Calculated properties

rev-vdW-DF2 run on layer of carbon atoms adsorbed on the silicon-terminated (021) face of ZrSi2 (indexed with c < a < b), supercell area of 0.92 nm² finished: Φ at 1.1 adsorbates per nm² = 4.84 eV, Δq_Bader per adsorbate (mean, negative for electron gain) at 1.1 nm⁻² = -2.25 e, Φ at 4.4 adsorbates per nm² = 4.61 eV, Δq_Bader per adsorbate (mean, negative for electron gain) at 4.4 nm⁻² = -2.29 e
r2SCAN run on cubic Al3Sc intermetallic [Pm-3m], suspended 0.78 nm diameter [110]-oriented nanowire, modeled as a periodic Al12Sc4 cell of 16 atoms (remark: this method missed its lab check on elements' work functions; magnetic here, unlike the bulk, perhaps spuriously) finished: work function = 3.78 eV
r2SCAN+rVV10 run on pseudomorphic tantalum on ruthenium (0001), 3 monolayers finished: work function = 5.56 eV, minimum interatomic distance between the first monolayer and substrate Ru = 2.81 Å, Bader charge q per atom, first atomic layer = 0.30 e, abs(μ_spin) per atom (Hirshfeld, top layer) = 0.00 μ_B, first moment of the top layer's d-projected DOS relative to EF = 1.00 eV
RPBE on rescaled r2SCAN geometries run on orthorhombic nickel silicide NiSi [Pnma], freestanding 1.17-nm-thick (010)-oriented thin film, 7 layers of atoms, upper face decorated with ordered fluorine adatoms at an areal density of 3.5 nm⁻² (remark: this method missed its lab check on elements' work functions) finished: WF (avg. of top and bottom faces) = 4.90 eV
r2SCAN run on cubic Cu [Fm-3m], freestanding 3.04-nm-thick (100)-oriented thin film, thickness of 17 atomic planes (remark: this method missed its lab check on elements' work functions) finished: work function = 4.50 eV
r2SCAN+rVV10 run on pseudomorphic Ru film on monolayer MoS2, 2 monolayers finished: work function = 4.54 eV, minimum interatomic distance between the first monolayer and substrate S = 2.42 Å, Bader charge q per atom, first atomic layer = 0.13 e, abs(μ_spin) per atom (Hirshfeld, top layer) = 1.67 μ_B, first moment of the top layer's d-projected DOS relative to EF = -1.36 eV
rev-vdW-DF2 run on adsorbed Al(CH3) on the Al/Co-terminated (110) surface of CoAl, supercell area of 0.91 nm² finished: Φ at 4.4 adsorbates per nm² = 4.38 eV, Δq_Bader per adsorbate (mean, negative for electron gain) at 4.4 nm⁻² = 0.93 e, Φ at 6.6 adsorbates per nm² = 4.23 eV, Δq_Bader per adsorbate (mean, negative for electron gain) at 6.6 nm⁻² = 0.94 e, Φ at 7.7 adsorbates per nm² = 4.14 eV, Φ at 8.8 adsorbates per nm² = 4.13 eV
rev-vdW-DF2 run on NH2 overlayer on θ-CuAl2(001) with Al termination, supercell area of 1.46 nm² (remark: the surface itself rearranges) finished: Φ at 8.2 adsorbates per nm² = 2.15 eV, Δq_Bader per adsorbate (mean, negative for electron gain) at 8.2 nm⁻² = -0.92 e, Φ at 10.9 adsorbates per nm² = 2.25 eV
r2SCAN run on hexagonal Os [P63/mmc], suspended 0.81 nm diameter [2-1-10]-oriented nanowire, 10 atoms/cell (remark: this method missed its lab check on elements' work functions; magnetic here, unlike the bulk, perhaps spuriously) finished: work function = 5.03 eV
r2SCAN+rVV10 run on one Sb atom on free-standing graphene with a divacancy whose 4 rim atoms are replaced by O, where it lands, in a periodic sheet of 70 atoms finished: work function Φ from the vacuum level on the atom's side = 4.04 eV
r2SCAN+rVV10 run on bare Mo(110) slab, inhibitor layer of pentanenitrile (bound by BuCN → C5H8N* + ½ H2), supercell area 1.54 nm², surface density 0.7 molecules per nm² finished: work function = 4.25 eV
r2SCAN+rVV10 run on pseudomorphic hafnium on molybdenum (100), 2 monolayers (remark: the slab's magnetism may be an artefact) finished: work function = 4.27 eV, minimum interatomic distance between the first monolayer and substrate Mo = 2.88 Å, Bader charge q per atom, first atomic layer = 0.80 e, abs(μ_spin) per atom (Hirshfeld, top layer) = 0.59 μ_B, first moment of the top layer's d-projected DOS relative to EF = 1.92 eV
r2SCAN run on hexagonal tungsten carbide WC [P-6m2], freestanding 1.17-nm-thick (11-20)-oriented thin film, thickness of 8 atomic planes (remark: this method missed its lab check on elements' work functions; magnetic here, unlike the bulk, perhaps spuriously) finished: work function = 4.81 eV
rev-vdW-DF2 run on overlayer of CO on Si-terminated C54-phase TiSi2(111), supercell area of 1.36 nm² finished: Φ at 6.6 adsorbates per nm² = 5.54 eV, Δq_Bader per adsorbate (mean, negative for electron gain) at 6.6 nm⁻² = -0.41 e
RPBE on rescaled r2SCAN geometries run on hexagonal Ru [P63/mmc], freestanding 0.95-nm-thick (11-20)-oriented thin film, thickness of 7 atomic planes (remark: this method missed its lab check on elements' work functions) finished: work function = 4.25 eV
r2SCAN+rVV10 run on lone Cu atom on free-standing graphene with a N–O alternately co-doped double vacancy (4 rim atoms substituted), adsorption site, 70-atom periodic sheet finished: work function Φ from the vacuum level on the atom's side = 3.78 eV